We ran PBEsol on PtNiAgCu5 (Pmm2) (+1.5% uniaxial strain along [001], other dimensions held) and found that its calculated VBM–CBM gap is 0.00 eV.

We ran PBEsol on CdZn3S3Se (P3m1) (+1.5% biaxial strain in the (0001) plane) and found that its frequency of the lowest Γ-point optical mode (negative values denote imaginary frequencies) is 41.27 1/cm.

When Ca2H3PO6 (P-62m) (+3.6% uniaxial strain along [0001], other dimensions held) is calculated with r²SCAN, the strain energy is 4.709 meV atom⁻¹ and the longitudinal stress in uniaxial tension (+) or compression (−) is 3.901 GPa.

When Au9Ag2CuIn3 (P3m1) (at 8 GPa) is calculated with PW91, the DOS near EF (about ±0.4 eV) is 0.311 states/eV per atom.